Computed values

ωB97M-V//ωB97X-D3(BJ) gives the gas-phase dissociative ionization e⁻ + GeH3(NHMe) → GeH3 + NHMe⁺ (rearranged) + 2 e⁻ (remark: not checked against measurements) a 0 K thermochemical threshold energy of 9.17 eV.
r2SCAN predicts that a Zn atom (bonded to 4 O; 2.58 Å from the defect) at interstitial H (charge +1; as a hydroxyl; nearest metals In at 2.3 Å, In at 2.6 Å, Zn at 2.6 Å, In at 2.6 Å and In at 2.8 Å) in In-Ga-Zn oxide (amorphous, 4:1:1 metal atomic ratio) (remark: such values missed their lab check; a learned potential made the glass) has a C_Q(⁶⁷Zn) of -27.8 MHz and an EFG asymmetry parameter η of 0.61.
r²SCAN+rVV10 predicts that butanal adsorbed on clean molybdenum (110) surface (slab cell with a surface area of 1.12 nm²) has a molecular adsorption energy (negative if bound) of -2.60 eV.
r²SCAN-D4//ωB97X-D3(BJ) gives the gas-phase oxidative addition of SiH4 to Rh(CH2CHCH2)(CO) to form RhH(CH2CHCH2)(SiH3)(CO) (remark: the same calculation in ωB97M-V missed its lab check on transition metals' reaction enthalpies; the bond is only partly broken in the product) an enthalpy of reaction at 298 K of -146.2 kJ/mol.
r2SCAN predicts that decohesion at a (111) layer of titanium atoms substituting for aluminum in cubic Al in #225 (3.63 Ti atoms/nm² (1 per 4 primitive surface cells), charge-neutral supercell, cleaved between atomic layers 2.30 Å apart) has a traction at a rigid opening displacement of 2.2 Å of 2.71 GPa.
ωB97X-D3(BJ) predicts that the gas-phase protolysis MoO2Br2 + (CH3)2NNH2 → MoO2(CH3N(CH3)NH)Br + HBr has a 298 K reaction entropy at 1 bar of -32.4 J/(mol K) and a change in zero-point energy on reaction of -11.4 kJ/mol.
HSE06+rVV10 on r²SCAN+rVV10 geometries gives a lone bismuth (Bi) atom on free-standing monolayer h-BN with a six-atom vacancy cluster forming one ring (adsorbed state, 66-atom supercell of the sheet) a HOMO level, with the atom-side vacuum level as zero of -5.32 eV and an E_LUMO − E_vac (atom side) of -3.44 eV.
ωB97X-D3(BJ) gives the gas-phase abstraction reaction of H atoms with Pt(CH3)2(CO)2 to give Pt(CH2)(CH3)(CO)2 and H2 a Δ‡S at 298 K and 1 bar (doublet PES, referenced to separated reactants) of -94.0 J/(mol K) and a ΔZPE‡ (doublet, relative to separated reactants) of -5.8 kJ/mol.